Simulation summary

Ba5Ta4O15 in P-3m1; r2SCAN; formation energy from the elements: -3.31 eV per atom
Ca(SCN)2 in Immm; r2SCAN, of the electrons alone, at long wavelengths; birefringence magnitude: 0.582; refraction index: 1.821
ThAsTe in P4/nmm; r2SCAN+rVV10; ρ_calc: 8.81 g/cm³; formation energy ΔEcp relative to the most competing phases: 12 meV/atom; cohesion energy: 5.34 eV per atom; density of states at the Fermi energy: 0.21 per eV per atom
CsRbSnClF3 in Pnma; r2SCAN+rVV10; ρ_calc: 4.03 g/cm³; formation energy ΔEcp relative to the most competing phases: 54 meV/atom; cohesion energy: 3.87 eV per atom
KNiIn8 in Fm-3m; r2SCAN; ρ_calc: 5.89 g/cm³; formation energy ΔEcp relative to the most competing phases: 103 meV/atom; cohesion energy: 2.55 eV per atom; density of states at the Fermi energy: 0.32 per eV per atom
NaAg2As2 in I4/mmm; r2SCAN; ω_max(Γ) without LO-TO splitting: 263 cm⁻¹; wavenumber of the softest optical phonon: 40 cm⁻¹; ν(Na) for oscillation in unison with its own images: 107 cm⁻¹
NaSnN in P63mc; r2SCAN+rVV10; formation energy from the elements: -0.23 eV per atom
Zn(SeCN)2 in I-4; r2SCAN; total magnetic moment per atom: 0.00 Bohr magnetons per atom
PtZr2N2 in I4/mmm; r2SCAN; ρ_calc: 10.40 g/cm³; cohesion energy: 6.88 eV per atom; density of states at the Fermi energy: 0.404 per eV per atom
CdZnOF2 in R3m; HSE06; theoretical lowest direct bandgap: 1.27 eV
PdRhO2 in R-3m; r2SCAN; total magnetic moment per atom: 0.00 Bohr magnetons per atom
Na2Ba2O in Ibam; HSE06; total magnetic moment per atom: 0.00 Bohr magnetons per atom